## KSc2F7 in Cmmm
r²SCAN results
frequency of the strongest IR mode: 478 cm⁻¹
maximum IR mode intensity: 1006 km/mol
sum of infrared (IR) band intensities: 3951 km/mol
highest longitudinal-optic (LO) polar mode frequency: 651 cm⁻¹

## Re2MnO8 in C2/m, #12
r2SCAN+U+rVV10 and HSE06 results
frequency of the strongest IR mode: 925 cm⁻¹
maximum IR mode intensity: 1603 km/mol
sum of infrared (IR) band intensities: 4870 km/mol
highest longitudinal-optic (LO) polar mode frequency: 1019 cm⁻¹

## Pt3Ca2O8 in R-3m, #166
r²SCAN results
frequency of the strongest IR mode: 537 cm⁻¹
maximum IR mode intensity: 3312 km/mol
sum of infrared (IR) band intensities: 7039 km/mol
highest longitudinal-optic (LO) polar mode frequency: 661 cm⁻¹

## Cs2CdP2O7 in Pnma
r²SCAN results
frequency of the strongest IR mode: 1089 cm⁻¹
maximum IR mode intensity: 1824 km/mol
sum of infrared (IR) band intensities: 6206 km/mol
highest longitudinal-optic (LO) polar mode frequency: 1204 cm⁻¹

## CsK(ClO4)2 in R-3m
r²SCAN results
frequency of the strongest IR mode: 1093 cm⁻¹
maximum IR mode intensity: 2462 km/mol
sum of infrared (IR) band intensities: 4145 km/mol
highest longitudinal-optic (LO) polar mode frequency: 1178 cm⁻¹

## SrHf2F10 in C2/c
r²SCAN results
frequency of the strongest IR mode: 454 cm⁻¹
maximum IR mode intensity: 572 km/mol
sum of infrared (IR) band intensities: 3623 km/mol
highest longitudinal-optic (LO) polar mode frequency: 627 cm⁻¹

## SnSr3Se4 in Pmm2, #25
r2SCAN+rVV10 and r2SCAN results
frequency of the strongest IR mode: 64 cm⁻¹
maximum IR mode intensity: 384 km/mol
sum of infrared (IR) band intensities: 2135 km/mol
highest longitudinal-optic (LO) polar mode frequency: 200 cm⁻¹

## LaSeF in P63/mmc, #194
r²SCAN results
frequency of the strongest IR mode: 292 cm⁻¹
maximum IR mode intensity: 542 km/mol
sum of infrared (IR) band intensities: 1181 km/mol
highest longitudinal-optic (LO) polar mode frequency: 365 cm⁻¹